Simulation summary

Formula  Space group  System  Functional  Result
Ca2AgIn8  P4/mmm  -  HSEsol  average DOS within approximately ±0.4 eV of the Fermi level 0.366 states/eV per atom
Ti₃AgAl₄  P2/m, No. 10  neutral missing Ti atom (v_Ti) (next to 8 Al and 4 Ti), 32-atom simulation cell  r2SCAN  average DOS within approximately ±0.4 eV of the Fermi level 0.669 states/eV per atom
cubic Laves phase TiCo₂  -  Pb dopant on a Co site (Pb_Co), substitution level 1/16  PBEsol  average DOS within approximately ±0.4 eV of the Fermi level 1.401 states/eV per atom; electron spin polarization in an energy window around E_F -8.94 %; total magnetization of the cell 3.165 μ_B; largest on-site spin moment 0.366 μ_B
Zr2Ta2WC5  C2/m  -  r2SCAN  average DOS within approximately ±0.4 eV of the Fermi level 0.264 states/eV per atom
Co₃RhPt₂Al₈  Cm, No. 8  -  LDA  average DOS within approximately ±0.4 eV of the Fermi level 0.384 states/eV per atom
TiW6  R-3m  Hf substituting for Ti, 1 in 4  PBEsol  average DOS within approximately ±0.4 eV of the Fermi level 0.456 states/eV per atom
Pt₂In₃  P-3m1, No. 164  Sb dopant on an In site (Sb_In) (6-fold site), substitution level 1/18  r2SCAN  average DOS within approximately ±0.4 eV of the Fermi level 0.253 states/eV per atom
rock-salt InP  -  Cl dopant on a P site (Cl_P), substitution level 1/16  HSEsol  average DOS within approximately ±0.4 eV of the Fermi level 0.297 states/eV per atom